Compound	System	Method	Remark	Energy change on moving the solute from a substitutional site in bulk Rh to the segregation site [eV]
W segregated at the Σ9 (221)[1-10] symmetric tilt grain boundary in fcc Rh	X_Rh substitutional at the GB, distance to GB plane 1.7 Å, one X atom per 0.87 nm²	r²SCAN	this method missed its lab check	0.22